First-principles data

Rh4Pt in Immm, no. 71 by r2SCAN meta-GGA (remark: metallic, and in good metals electrons carry most of the heat) → ratio of bulk modulus to shear modulus 1.91, P-wave velocity VP 5.77 km s⁻¹, sound velocity vT (shear mode) 3.20 km s⁻¹, mean acoustic wave velocity 3.57 km s⁻¹, Debye characteristic temperature 440 K, glass limit of κ_lat 1.2 W/m·K
LaPt2SnSb in P4/nmm, no. 129 by r2SCAN meta-GGA → σ_abs/V for a small spherical nanoparticle in water at λ = 400–700 nm 18 μm²/μm³, σ_abs/V for a small spherical nanoparticle in water at λ = 700–1350 nm 8.2 μm²/μm³
Li4CrPu3S8 in R-3m, no. 166 by r2SCAN meta-GGA → distance to the convex hull 56 meV/atom, cohesion energy 4.41 eV per atom, density 5.52 g/cm^3, formation energy per atom including spin-orbit coupling -1.700 eV per atom
MgNiAl in Imma, no. 74 by r2SCAN meta-GGA → unscreened free-carrier plasma energy ħω_p 4.97 eV, smallest principal Drude plasma energy ħω_p 3.88 eV, lowest plasmon energy ħω_pl 15.17 eV, −ε1/ε2 at 633 nm 0.28, solar absorptivity of the opaque material 37 %, daylight transmittance of a 10 nm film 26 %
Co4Pt in I4/m, no. 87 by r2SCAN meta-GGA → lightness (L*) 83, a* 2, b* (CIELAB color) 1, metric chroma C*ab 2
FePd6Zn2 in P42/mnm, no. 136 by r2SCAN meta-GGA → plasma frequency 4.58 eV, square root of the mean-square Fermi velocity 5.56 ×10⁵ m/s, product of electrical resistivity ρ and carrier mean free path λ 15.1 ×10⁻¹⁶ Ω m², min. plasma freq. 4.42 eV, largest principal value of ωp 4.66 eV, ρ0λ along the best axis 14.3 ×10⁻¹⁶ Ω m²
Li3CuS2 in Ibam, no. 72 by r²SCAN shifted to the HSE06 gap → real part of the refractive index for E ∥ a at 589 nm 2.19, refractive index along the b axis at 589 nm 2.19, real part of the refractive index for E ∥ c at 589 nm 2.21
Rb4La3NpSe8 in R-3m, no. 166 by r²SCAN+rVV10 → principal EFG component Vzz at the La site 4.54 ×10²¹ V/m², La-site field-gradient asymmetry parameter 0.15, La quadrupolar coupling constant CQ (absolute value) 22.6 MHz, frequency of the uppermost La NQR line 4.84 MHz
La6Ru2PtCl3 in C2/m, no. 12 by r²SCAN+rVV10 → interband ε2 at 0.5 eV 16, interband ε2 at 0.75 eV 22, interband ε2 at 1 eV 14, interband ε2 at 1.25 eV 8.0, interband ε2 at 1.5 eV 8.1, interband ε2 at 2 eV 11
SrIr12B6 in R-3m by r2SCAN meta-GGA → real dielectric function ε1(633 nm) 2.3, absorptive part ε2 of the complex permittivity for 633 nm light 27
thortveitite-type Cd2As2O7 in C2/m, no. 12 by r2SCAN meta-GGA → mean Cd Bader volume 15.1 Å3, mean As Bader volume 7.5 Å3, mean O Bader volume 15.2 Å3
C6H6ClCuNO3 in P-1, no. 2 by r²SCAN+rVV10 → calculated Eg (direct) 1.17 eV
Ba2CaAg2S4 in C2/m, no. 12 by r²SCAN+rVV10 → density of states effective mass for electrons 0.38 mₑ, 300 K effective density of conduction-band states NC 6e+18 per cm³, energy difference between the first and second conduction bands 0.43 eV, hole mass 0.81 mₑ, density of states effective mass of holes 1.2 mₑ, effective density of states in the valence band at 300 K 3.5e+19 per cm³
HfFe2Si2 in I4/mmm, no. 139 by r2SCAN meta-GGA → unscreened free-carrier plasma energy ħω_p 3.04 eV, smallest principal Drude plasma energy ħω_p 2.98 eV, lowest plasmon energy ħω_pl 19.21 eV, solar absorptivity of the opaque material 44 %, daylight transmittance of a 10 nm film 23 %, spectral width of the indefinite-permittivity range 0.00 eV
C2H8I3N in Pccn, no. 56 by r²SCAN+rVV10 → number of electrons in occupied 5p states per I atom 5.2, occupied I 5p band center relative to the valence band maximum -1.24 eV
NiTi4S8 in R-3m by r2SCAN meta-GGA → Ni 3d partial density of states at the Fermi level per eV per Ni atom 1.13, Ti 3d partial density of states at the Fermi level per eV per Ti atom 1.00, S 3p partial density of states at the Fermi level per eV per S atom 0.076
Fe2NbAl in P4/mmm, no. 123 by r2SCAN meta-GGA → lightness (L*) 80, a* 1, b* (CIELAB color) 1, metric chroma C*ab 1
NpHI2 in Cm, no. 8 by r²SCAN+rVV10 shifted to the HSE06 gap → direct absorption edge (α = 1 μm⁻¹) 3.04 eV, calculated absorption onset energy minus bandgap 0.06 eV, direct absorption edge (α = 10 μm⁻¹) 3.18 eV, α at 589 nm (direct transitions only) 0.00 per μm, limiting efficiency of a 0.5-micrometre-thick solar cell based on the direct absorption spectrum 3.8 %
C7H5AgN2 in P21/c, no. 14 by r²SCAN+rVV10 shifted to the HSE06 gap → long-wavelength limit of the optical refractive index n∞ 1.95, electronic contribution to the dielectric constant 3.80, real part of the complex refractive index at 589 nm 2.02, optical anisotropy Δn in the long-wavelength limit 0.172, birefringence at a wavelength of 589 nm 0.186, Abbe's number 20
Ti2Co3Ga2 in R-3m, no. 166 by r2SCAN meta-GGA → shortest Co–Ga bond length 2.42 Å, shortest Ti–Co bond length 2.42 Å
LiCuMn2O6 in Cm, no. 8 by r²SCAN+U → E_f -1.60 eV per atom
C5H16Cl2MgO9P2 in P-1 by r²SCAN+rVV10 → electron eff. mass (27° off the (100) normal) 16 mₑ, electron mass 18° off the [10−1] direction 24 mₑ, me* at 26° from b 39 mₑ
NiCo2PdTe6 in R3 by r2SCAN meta-GGA → plasma frequency 3.06 eV, square root of the mean-square Fermi velocity 3.89 ×10⁵ m/s, product of electrical resistivity ρ and carrier mean free path λ 23.0 ×10⁻¹⁶ Ω m², min. plasma freq. 2.87 eV, largest principal value of ωp 3.40 eV, ρ0λ along the best axis 20.2 ×10⁻¹⁶ Ω m²
Ba5Ir2O9 in P321 by r2SCAN meta-GGA → electron effective mass 6.00 mₑ